Relaxed structures from a DFT study of EtSH adsorbed on fluorinated wurtzite ZnO(0001), with 5.6 bridging F per nm²

They can include metastable forms and reference structures, such as a clean host or a free molecule. Learned potentials proposed many of the starting structures, and made any amorphous part.

A slab (C2F6H12O48SZn48), relaxed in r2SCAN+rVV10 with the first 54 atoms held:
117
Lattice="11.174 0 0 -5.587 9.677 0 0 0 32" pbc="T T F"
H 0.863 1.576 5
H 6.45 1.576 5
H 0.863 4.802 5
H 6.45 4.801 5
H 0.863 8.027 5
H 6.45 8.027 5
O 0.86 1.577 5.964
O 6.447 1.577 5.964
O 3.672 3.197 5.997
O 9.259 3.197 5.997
O 0.86 4.803 5.964
O 6.447 4.803 5.964
O -1.915 6.423 5.997
O 3.672 6.423 5.997
O 0.86 8.028 5.964
O 6.447 8.029 5.964
O -1.915 9.648 5.997
O 3.672 9.649 5.997
Zn 4.475 1.585 6.592
Zn 10.062 1.585 6.592
Zn 1.898 3.19 6.626
Zn 7.486 3.19 6.626
Zn -1.112 4.81 6.592
Zn 4.475 4.81 6.592
Zn -3.688 6.416 6.626
Zn 1.899 6.416 6.626
Zn -1.112 8.036 6.592
Zn 4.475 8.036 6.592
Zn -3.688 9.642 6.626
Zn 1.898 9.642 6.626
O 4.606 1.587 8.586
O 10.193 1.587 8.586
O 1.752 3.179 8.559
O 7.339 3.179 8.559
O -0.981 4.812 8.586
O 4.606 4.812 8.586
O 1.752 6.405 8.559
O 7.339 6.405 8.559
O -0.981 8.038 8.586
O 4.606 8.038 8.586
O -3.836 9.63 8.559
O 1.752 9.63 8.559
Zn 3.638 3.2 9.166
Zn 9.225 3.2 9.166
Zn -1.949 6.425 9.166
Zn 3.638 6.425 9.166
Zn -1.949 9.651 9.166
Zn 3.638 9.651 9.166
Zn 0.864 1.565 9.272
Zn 6.451 1.565 9.272
Zn 0.864 4.791 9.272
Zn 6.451 4.79 9.272
Zn 0.864 8.016 9.272
Zn 6.451 8.016 9.272
O 3.609 3.16 11.145
O 9.163 3.206 11.13
O -1.984 6.441 11.14
O 3.58 6.404 11.129
O -1.996 9.643 11.132
O 3.611 9.644 11.114
O 0.878 1.6 11.217
O 6.448 1.583 11.235
O 0.887 4.804 11.231
O 6.479 4.8 11.232
O 0.874 8.018 11.227
O 6.468 8.005 11.218
Zn 10.14 1.593 11.671
Zn -1.03 4.815 11.684
Zn 4.562 4.794 11.677
Zn 4.556 8.019 11.672
Zn -1.028 8.052 11.749
Zn 4.552 1.547 11.781
Zn 1.798 3.198 11.943
Zn -3.82 9.642 11.888
Zn 1.793 9.641 11.889
Zn 7.361 3.182 11.961
Zn 1.779 6.419 11.958
Zn 7.384 6.408 11.952
O 10.106 1.604 13.601
O -1.055 4.826 13.618
O 4.539 4.779 13.608
O 4.53 8.005 13.601
O 4.523 1.474 13.742
O -1.029 8.1 13.694
O 1.866 9.644 13.843
O -3.891 9.655 13.849
O 1.826 3.208 13.947
O 7.381 3.176 13.973
O 1.803 6.425 13.97
O 7.412 6.411 13.959
Zn 3.75 3.162 14.312
Zn 9.299 3.213 14.293
Zn 3.721 6.393 14.289
Zn -1.843 6.45 14.325
Zn 3.747 9.639 14.267
Zn -2.016 9.607 14.433
Zn 0.687 1.602 14.462
Zn 0.694 4.815 14.534
Zn 6.283 4.799 14.545
Zn 6.28 8.015 14.488
Zn 0.763 8.083 14.545
Zn 6.338 1.524 14.566
F -0.267 3.197 15.629
F 5.305 6.404 15.628
F 5.294 9.634 15.64
F 5.3 3.228 15.67
F -0.291 6.411 15.67
F 0.312 9.647 15.855
H 2.449 2.089 16.221
S -2.474 8.807 16.698
H -1.191 9.11 17.005
C 2.7 1.854 17.262
H 1.193 0.294 17.381
H 3.776 1.989 17.383
C 2.247 0.454 17.617
H 2.178 2.585 17.883
H 2.4 0.235 18.674

A slab (C2F6H12O48SZn48), relaxed in r2SCAN+rVV10 with the first 54 atoms held:
117
Lattice="11.174 0 0 -5.587 9.677 0 0 0 32" pbc="T T F"
H 0.863 1.576 5
H 6.45 1.576 5
H 0.863 4.802 5
H 6.45 4.801 5
H 0.863 8.027 5
H 6.45 8.027 5
O 0.86 1.577 5.964
O 6.447 1.577 5.964
O 3.672 3.197 5.997
O 9.259 3.197 5.997
O 0.86 4.803 5.964
O 6.447 4.803 5.964
O -1.915 6.423 5.997
O 3.672 6.423 5.997
O 0.86 8.028 5.964
O 6.447 8.029 5.964
O -1.915 9.648 5.997
O 3.672 9.649 5.997
Zn 4.475 1.585 6.592
Zn 10.062 1.585 6.592
Zn 1.898 3.19 6.626
Zn 7.486 3.19 6.626
Zn -1.112 4.81 6.592
Zn 4.475 4.81 6.592
Zn -3.688 6.416 6.626
Zn 1.899 6.416 6.626
Zn -1.112 8.036 6.592
Zn 4.475 8.036 6.592
Zn -3.688 9.642 6.626
Zn 1.898 9.642 6.626
O 4.606 1.587 8.586
O 10.193 1.587 8.586
O 1.752 3.179 8.559
O 7.339 3.179 8.559
O -0.981 4.812 8.586
O 4.606 4.812 8.586
O 1.752 6.405 8.559
O 7.339 6.405 8.559
O -0.981 8.038 8.586
O 4.606 8.038 8.586
O -3.836 9.63 8.559
O 1.752 9.63 8.559
Zn 3.638 3.2 9.166
Zn 9.225 3.2 9.166
Zn -1.949 6.425 9.166
Zn 3.638 6.425 9.166
Zn -1.949 9.651 9.166
Zn 3.638 9.651 9.166
Zn 0.864 1.565 9.272
Zn 6.451 1.565 9.272
Zn 0.864 4.791 9.272
Zn 6.451 4.79 9.272
Zn 0.864 8.016 9.272
Zn 6.451 8.016 9.272
O 3.606 3.167 11.142
O 9.164 3.203 11.131
O -1.983 6.443 11.141
O 3.579 6.408 11.129
O -1.993 9.644 11.126
O 3.607 9.645 11.116
O 0.879 1.596 11.217
O 6.453 1.58 11.236
O 0.887 4.806 11.23
O 6.479 4.799 11.232
O 0.869 8.021 11.231
O 6.468 8.004 11.22
Zn 10.142 1.591 11.674
Zn -1.03 4.815 11.68
Zn 4.561 4.798 11.674
Zn 4.555 8.022 11.67
Zn 4.551 1.552 11.763
Zn -1.032 8.056 11.758
Zn 1.793 3.197 11.94
Zn 7.385 6.407 11.95
Zn -3.811 9.64 11.891
Zn 1.792 9.638 11.903
Zn 7.362 3.182 11.96
Zn 1.776 6.421 11.959
O 10.114 1.599 13.606
O -1.06 4.822 13.611
O 4.538 4.789 13.606
O 4.528 8.009 13.602
O 4.522 1.497 13.715
O -1.053 8.108 13.703
O -3.87 9.644 13.848
O 1.818 3.207 13.943
O 1.867 9.637 13.864
O 7.379 3.176 13.976
O 1.8 6.43 13.969
O 7.412 6.407 13.961
Zn 3.743 3.172 14.298
Zn 9.301 3.209 14.294
Zn -1.841 6.447 14.319
Zn 3.715 6.399 14.291
Zn 3.752 9.642 14.274
Zn 6.33 1.526 14.544
Zn 0.699 1.592 14.469
Zn 0.689 4.815 14.535
Zn 6.278 4.798 14.547
Zn 6.285 8.014 14.457
Zn -1.986 9.637 14.474
Zn 0.739 8.078 14.559
F -0.276 3.199 15.63
F 5.303 6.404 15.626
F 5.33 9.643 15.648
F 5.281 3.225 15.676
F -0.283 6.389 15.658
F 0.183 9.665 15.795
H 2.523 2.513 16.292
S -2.516 9.281 16.801
H -3.859 9.453 16.802
H 4.526 1.369 17.331
C 2.563 2.301 17.366
C 3.51 1.161 17.666
H 1.543 2.091 17.691
H 2.909 3.209 17.863
H 3.528 0.924 18.729

A slab (C2F6H12O48SZn48), relaxed in r2SCAN+rVV10 with the first 54 atoms held:
117
Lattice="11.174 0 0 -5.587 9.677 0 0 0 32" pbc="T T F"
H 0.863 1.576 5
H 6.45 1.576 5
H 0.863 4.802 5
H 6.45 4.801 5
H 0.863 8.027 5
H 6.45 8.027 5
O 0.86 1.577 5.964
O 6.447 1.577 5.964
O 3.672 3.197 5.997
O 9.259 3.197 5.997
O 0.86 4.803 5.964
O 6.447 4.803 5.964
O -1.915 6.423 5.997
O 3.672 6.423 5.997
O 0.86 8.028 5.964
O 6.447 8.029 5.964
O -1.915 9.648 5.997
O 3.672 9.649 5.997
Zn 4.475 1.585 6.592
Zn 10.062 1.585 6.592
Zn 1.898 3.19 6.626
Zn 7.486 3.19 6.626
Zn -1.112 4.81 6.592
Zn 4.475 4.81 6.592
Zn -3.688 6.416 6.626
Zn 1.899 6.416 6.626
Zn -1.112 8.036 6.592
Zn 4.475 8.036 6.592
Zn -3.688 9.642 6.626
Zn 1.898 9.642 6.626
O 4.606 1.587 8.586
O 10.193 1.587 8.586
O 1.752 3.179 8.559
O 7.339 3.179 8.559
O -0.981 4.812 8.586
O 4.606 4.812 8.586
O 1.752 6.405 8.559
O 7.339 6.405 8.559
O -0.981 8.038 8.586
O 4.606 8.038 8.586
O -3.836 9.63 8.559
O 1.752 9.63 8.559
Zn 3.638 3.2 9.166
Zn 9.225 3.2 9.166
Zn -1.949 6.425 9.166
Zn 3.638 6.425 9.166
Zn -1.949 9.651 9.166
Zn 3.638 9.651 9.166
Zn 0.864 1.565 9.272
Zn 6.451 1.565 9.272
Zn 0.864 4.791 9.272
Zn 6.451 4.79 9.272
Zn 0.864 8.016 9.272
Zn 6.451 8.016 9.272
O 3.607 3.162 11.144
O 9.16 3.203 11.131
O -1.988 6.438 11.139
O 3.58 6.406 11.133
O -1.997 9.643 11.127
O 3.615 9.643 11.115
O 0.879 1.598 11.217
O 6.449 1.584 11.235
O 0.888 4.803 11.232
O 6.477 4.801 11.233
O 0.879 8.018 11.226
O 6.467 8.007 11.218
Zn 10.142 1.593 11.675
Zn -1.03 4.812 11.677
Zn 4.56 4.794 11.678
Zn 4.558 8.019 11.682
Zn -1.027 8.051 11.731
Zn 4.551 1.548 11.772
Zn 1.795 3.194 11.946
Zn -3.818 9.64 11.895
Zn 1.796 9.643 11.888
Zn 7.359 3.184 11.963
Zn 1.778 6.417 11.961
Zn 7.379 6.412 11.954
O 10.113 1.611 13.606
O -1.053 4.824 13.61
O 4.534 4.775 13.61
O 4.534 8.003 13.613
O 4.519 1.473 13.728
O -1.021 8.088 13.672
O 1.874 9.649 13.843
O -3.873 9.65 13.852
O 1.821 3.202 13.95
O 7.375 3.182 13.982
O 1.795 6.42 13.981
O 7.409 6.416 13.963
Zn 3.742 3.155 14.308
Zn 9.297 3.215 14.296
Zn -1.846 6.446 14.298
Zn 3.719 6.392 14.292
Zn 3.753 9.644 14.269
Zn -1.988 9.592 14.433
Zn 0.693 1.59 14.476
Zn 0.689 4.809 14.535
Zn 6.275 4.801 14.548
Zn 6.284 8.026 14.513
Zn 0.764 8.089 14.531
Zn 6.33 1.526 14.559
F -0.28 3.228 15.634
F 5.304 6.385 15.632
F 5.303 9.652 15.637
F 5.266 3.196 15.68
F -0.333 6.431 15.685
F 0.259 9.647 15.814
H 2.393 2.099 16.265
S -2.538 8.865 16.693
H -1.331 8.294 16.88
C 2.261 1.749 17.296
H 4.324 1.074 17.42
H 1.247 1.356 17.395
C 3.319 0.728 17.656
H 2.355 2.626 17.937
H 3.258 0.448 18.707

A slab (C2F6H12O48SZn48), relaxed in r2SCAN+rVV10 with the first 54 atoms held:
117
Lattice="11.174 0 0 -5.587 9.677 0 0 0 32" pbc="T T F"
H 0.863 1.576 5
H 6.45 1.576 5
H 0.863 4.802 5
H 6.45 4.801 5
H 0.863 8.027 5
H 6.45 8.027 5
O 0.86 1.577 5.964
O 6.447 1.577 5.964
O 3.672 3.197 5.997
O 9.259 3.197 5.997
O 0.86 4.803 5.964
O 6.447 4.803 5.964
O -1.915 6.423 5.997
O 3.672 6.423 5.997
O 0.86 8.028 5.964
O 6.447 8.029 5.964
O -1.915 9.648 5.997
O 3.672 9.649 5.997
Zn 4.475 1.585 6.592
Zn 10.062 1.585 6.592
Zn 1.898 3.19 6.626
Zn 7.486 3.19 6.626
Zn -1.112 4.81 6.592
Zn 4.475 4.81 6.592
Zn -3.688 6.416 6.626
Zn 1.899 6.416 6.626
Zn -1.112 8.036 6.592
Zn 4.475 8.036 6.592
Zn -3.688 9.642 6.626
Zn 1.898 9.642 6.626
O 4.606 1.587 8.586
O 10.193 1.587 8.586
O 1.752 3.179 8.559
O 7.339 3.179 8.559
O -0.981 4.812 8.586
O 4.606 4.812 8.586
O 1.752 6.405 8.559
O 7.339 6.405 8.559
O -0.981 8.038 8.586
O 4.606 8.038 8.586
O -3.836 9.63 8.559
O 1.752 9.63 8.559
Zn 3.638 3.2 9.166
Zn 9.225 3.2 9.166
Zn -1.949 6.425 9.166
Zn 3.638 6.425 9.166
Zn -1.949 9.651 9.166
Zn 3.638 9.651 9.166
Zn 0.864 1.565 9.272
Zn 6.451 1.565 9.272
Zn 0.864 4.791 9.272
Zn 6.451 4.79 9.272
Zn 0.864 8.016 9.272
Zn 6.451 8.016 9.272
O 3.59 3.191 11.127
O 9.202 3.192 11.116
O -2.013 6.427 11.131
O 3.607 6.387 11.144
O 3.58 9.632 11.133
O -1.988 9.662 11.138
O 0.88 1.555 11.218
O 6.467 1.566 11.226
O 0.879 4.823 11.217
O 6.449 4.809 11.235
O 0.889 8.028 11.232
O 6.477 8.026 11.233
Zn 4.561 1.599 11.729
Zn 10.146 1.567 11.682
Zn -1.031 4.818 11.676
Zn -1.029 8.037 11.677
Zn 4.56 8.019 11.677
Zn 4.551 4.772 11.772
Zn 1.77 3.189 11.895
Zn 7.384 3.191 11.889
Zn 1.796 6.419 11.946
Zn 7.36 6.41 11.963
Zn -3.795 9.637 11.954
Zn 1.778 9.642 11.961
O 10.122 1.55 13.613
O -1.06 4.835 13.607
O -1.052 8.047 13.61
O 4.534 8 13.61
O 4.567 1.634 13.669
O 4.518 4.696 13.728
O 7.461 3.198 13.844
O 1.714 3.199 13.852
O 1.821 6.427 13.951
O 7.375 6.407 13.981
O -3.765 9.641 13.962
O 1.796 9.645 13.982
Zn -1.833 3.192 14.269
Zn -1.877 6.439 14.296
Zn 3.742 6.38 14.308
Zn 3.72 9.616 14.292
Zn -1.845 9.67 14.297
Zn 3.599 3.137 14.432
Zn 0.698 1.575 14.514
Zn 6.351 1.637 14.529
Zn 0.694 4.816 14.478
Zn 0.69 8.034 14.535
Zn 6.276 8.027 14.547
Zn 6.329 4.751 14.56
F -0.284 3.199 15.637
F -0.279 6.451 15.634
F 5.304 9.608 15.632
F 5.267 6.418 15.679
F -0.336 9.656 15.686
F 5.84 3.192 15.812
H 2.416 5.298 16.275
S 3.042 2.386 16.686
H 4.243 1.801 16.866
C 2.28 4.947 17.305
H 4.336 4.25 17.43
H 1.262 4.564 17.404
C 3.327 3.914 17.662
H 2.383 5.821 17.949
H 3.261 3.629 18.712
